DFT results

Compound & Space group & System & Theory & Remark & Mean Fermi velocity [×10⁵ m/s] \\
\hline
Ta4AlC3 MAX phase & - & r²SCAN geometry & r2SCAN meta-GGA & - & 4.43 \\
B2 HfRu & Pm-3m, #221 & r²SCAN geometry & HSE06 hybrid DFT & - & 8.99 \\
HfBeSi & P63/mmc, #194 & r²SCAN geometry & HSE06 hybrid DFT & - & 7.29 \\
Hg2AsF6 & C2/m, #12 & DFT-r2SCAN optimised structure, a0 < c0 < b0 & DFT (PBEsol) & without dispersion, so weakly bound layers or chains may lie too far apart & 12.1 \\
Li4Sr3Sb4 & Immm & r2SCAN structure, axes a < b < c & r2SCAN + spin-orbit coupling & without dispersion, so weakly bound layers or chains may lie too far apart & 3.51 \\
kotulskite (PdTe) & - & r²SCAN geometry & HSE06 hybrid DFT & - & 8.29 \\
ScRhSi & Pnma, #62 & crystal structure from r2SCAN, cell edges b, a, c in order of increasing length & HSE06 hybrid DFT & - & 4.01 \\
Ni2Ta9S6 & P-62m, #189 & r²SCAN geometry & DFT (PBEsol) & - & 2.05 \\
Nb5Si3 & I4/mcm, #140 & r²SCAN geometry & HSE06 hybrid DFT & - & 5.81 \\
InTaS2 & P-6m2, #187 & r²SCAN geometry & LAK & - & 6.53 \\
CaZn5 & P6/mmm, #191 & r²SCAN geometry & r2SCAN meta-GGA & - & 9.65 \\
HgTl & Pm-3m & r2SCAN structure & r2SCAN meta-GGA & - & 12.4 \\
LiCo6Ge6 & P6/mmm, #191 & r²SCAN geometry & r2SCAN + spin-orbit coupling & - & 4.40 \\
LiSrGe2 & Pnma, #62 & crystal structure from r2SCAN, cell edges b, a, c in order of increasing length & r2SCAN meta-GGA & - & 6.39 \\
BaTiSe3 & P63/mmc, #194 & r²SCAN geometry & r2SCAN + spin-orbit coupling & without dispersion, so weakly bound layers or chains may lie too far apart & 2.79 \\
AuCu3-type ScIn3 & - & r²SCAN geometry & r2SCAN + spin-orbit coupling & - & 8.63 \\
NiRhAs & P4/nmm & r2SCAN structure & HSE06 hybrid DFT & - & 8.25 \\
4H-Ag & P63/mmc & r2SCAN structure & r2SCAN + spin-orbit coupling & - & 14.7 \\
NaAlGe & P4/nmm, #129 & r²SCAN geometry & LAK & - & 4.66 \\
ZrTi2Ga4 & I4/mmm, #139 & r²SCAN geometry & HSE06 hybrid DFT & - & 5.34 \\
Li5Sn2 & R-3m, #166 & r²SCAN geometry & LAK & - & 9.41 \\
SrCu2Ge2 & I4/mmm, #139 & r²SCAN geometry & r2SCAN meta-GGA & - & 9.02 \\
CaSn3 & Pm-3m & r2SCAN structure & DFT (PBEsol) & the lattice has imaginary phonons at 295 K in one or more functionals & 9.95 \\
D023 Al3Zr & I4/mmm & r2SCAN structure & DFT (PBEsol) & - & 7.28 \\
Ti2Ga3 & P4/m, #83 & r²SCAN geometry & DFT (PBEsol) & - & 3.76 \\
ZrTi2H4 & Fd-3m & r2SCAN structure & LAK & its Fermi surface is small, so slight doping could change this greatly & 3.20 \\
Li8Pb3 & R-3m, #166 & r²SCAN geometry & r2SCAN meta-GGA & - & 8.08 \\
KHgAs & P63/mmc, #194 & r²SCAN geometry & LAK & without dispersion, so weakly bound layers or chains may lie too far apart; its Fermi surface is small, so slight doping could change this greatly; it has a gap, or nearly one, in some functional, so may be no metal & 5.16 \\
Au2Ga & Cmc21, #36 & DFT-r2SCAN optimised structure, a0 < c0 < b0 & r2SCAN meta-GGA & - & 8.93 \\
Zr5ZnSb3 & P63/mcm, #193 & r²SCAN geometry & DFT (PBEsol) & - & 3.43 \\
La2Ni5C3 & P4/mbm & r2SCAN structure & HSE06 hybrid DFT & - & 3.14 \\
Nb3Te4 & P63/m & r2SCAN structure & LAK & without dispersion, so weakly bound layers or chains may lie too far apart & 2.79 \\